RPBE//r2SCAN+rVV10 gives the reaction O-ZnEt* + H2O → O-Zn(OH)* + C2H6 (co-reactant's ligand exchange; following O-H* + ZnEt2 → O-ZnEt* + C2H6; the grafted Zn is bonded to one O and two OH of the surface) on hydroxylated (010) surface of β-Ga$_{2}$O$_{3}$ with terminal and bridging OH densities of 5.8 and 5.8 nm⁻², respectively (1.37 nm² simulation cell) (remark: not checked against measurements) a ΔE$_{ads}$ before reaction (negative if bound) of -0.09 eV, an energy change on going from the separated reactants to the separated products of -0.95 eV, a best-site reaction energy including product desorption, from separated reactants to separated products (best of the sites found) of -1.10 eV, a reaction energy ΔE, separated reactants → adsorbed products (before desorption) of -0.65 eV and an energy of desorption of the gaseous product of -0.30 eV. PBEsol on HSE06 geometries gives interstitial N in diamond cubic Si (space group Fd-3m) (charge 0, spin 1/2, about Cs symmetry, nucleus: Si with 4 Si at 2.36 to 2.45 Å, 5.66 Å from the atom with the most spin) a spin-up minus spin-down electron count in the atom's Voronoi cell of 0.053 electrons. r2SCAN+rVV10 gives Ti-doped t-Hf$_{0.5}$Zr$_{0.5}$O$_{2}$ (P42/nmc, 6.25% Ti on cation sites) (Hf$_{15}$Zr$_{15}$Ti$_{2}$O$_{64}$ SQS supercell, one configuration, matched to the polar phase's (111) plane at -2% biaxial strain, own lowest-energy orientation) (remark: this method missed its lab check; the tetragonal cell is distorted, and is tetragonal only on average) a ΔE vs. polar Pca21 film of 4.7 meV per formula unit. B2GP-PLYP-D3(BJ)//ωB97X-D3(BJ) gives the gas-phase dissociative ionization e⁻ + Rh(MeCp)(C4H6) → Rh(C4H6)⁺ + MeCp + 2 e⁻ (ligand: butadiene) (remark: not checked against measurements) a reaction threshold energy from thermochemistry at 0 K of 10.83 eV.